{"formula": "pristine monoclinic HfO2(-111)", "case": "Se atom (in HSe; bonded to H, and to 2 Hf of the surface) of reacted H2Se (split into HSe (on Hf) and H (on O)), adsorbed at an areal density of 0.76/nm²", "xc": "PBEsol ΔSCF on r2SCAN+rVV10 geometries", "remark": "not checked against measurements; other products may be lower", "XPS chemical shift of Se 3d5/2 vs. Se bonded to 2 H in H2Se(g) [eV]": -2.88}
{"formula": "bare, unpassivated (001) surface of the C54 polymorph of TiSi2", "case": "Se atom (bonded to 2 H, and to Ti of the surface) of intact adsorbed H2Se, adsorbed at an areal density of 0.64/nm²", "xc": "RPBE ΔSCF on r2SCAN+rVV10 geometries", "remark": "not checked against measurements; the thin slab distorts; the surface is metastable, as it has a lower form; at best metastable, as a reacted form is lower", "shift in Se 3d5/2 core ionisation energy (binding energy plus adsorbate-free surface work function) relative to selenium attached to 2 H in H2Se gas [eV]": -2.34}